Q: What does r2SCAN+U give for Na_i in cubic Ba2NiUO6 (space group Fm-3m, No. 225) (remark: with one Ni atom pushed out of its site, with the framework broken)?
A: The binding energy of a single interstitial Na atom is -1.33 eV.

Task: estimate the DFT (r2SCAN) result for Na_i in orthorhombic NaGaO2 (space group Pbca, No. 61).
Answer: binding energy of a single interstitial Na atom -1.19 eV, relaxation volume of one Na interstitial 17.6 Å3, voltage for inserting one sodium atom -1.19 V and net cell magnetic moment change ΔM for one added Na atom 0.00 Bohr magnetons

Q: What does DFT (r2SCAN) give for Na_i in pyrochlore Lu2Ru2O7 (remark: may include the filling of a band)?
A: The binding energy of a single interstitial Na atom is -0.84 eV and the voltage for inserting one sodium atom is -0.84 V.

Task: estimate the DFT (r2SCAN) result for Na_i in orthorhombic Ca2NiPtP2 (space group Pmc21, No. 26).
Answer: binding energy of a single interstitial Na atom -1.84 eV, voltage for inserting one sodium atom -1.84 V, relaxation volume of one Na interstitial 11.6 Å3 and net cell magnetic moment change ΔM for one added Na atom 0.00 Bohr magnetons

Task: estimate the r2SCAN+rVV10 result for Na_i in tetragonal Cd2TeSe (space group P-4m2, No. 115).
Answer: binding energy of a single interstitial Na atom 0.31 eV, voltage for inserting one sodium atom 0.31 V, relaxation volume of one Na interstitial 20.4 Å3 and net cell magnetic moment change ΔM for one added Na atom 0.00 Bohr magnetons

Q: What does DFT (r2SCAN) give for interstitial Na in ZnBe3O4 (space group I-42m) (remark: with one Be atom pushed out of its site, may include the filling of a band)?
A: The binding energy of a single interstitial Na atom is -5.05 eV and the voltage for inserting one sodium atom is -5.05 V.